Computed values

Formula & System & Theory & Remark & O 1s core ionization energy (relative to the vacuum level of the surface with no adsorbate, calibrated using one experimental peak) [eV] & Binding energy offset of the oxygen 1s photoemission peak from the substrate's own peak [eV] & Initial-state O 1s chemical shift referenced to the substrate signal [eV] & ΔBE_final(O 1s) vs. substrate peak [eV] \\
\hline
α-cristobalite SiO2(101) surface with 4.9 single silanol groups per nm² & O atom (in C6H19GaHfN3O2; bonded to H and Ga; accepting an H bond from O) of the adsorbed product of the step Ga-O-H* + Hf(NMe2)4 → Ga-O-Hf(NMe2)3* + HNMe2 (earlier: GaMe3 binds at O-H and loses Me as CH4, then H2O replaces the grafted group's Me with OH, releasing CH4 (twice)), areal coverage of 0.61 per square nanometer & r2SCAN ΔSCF on r2SCAN+rVV10 geometries & its lab check passed, but had no case like this; the product may have lower forms & 537.94 & -0.03 & -0.16 & 0.13 \\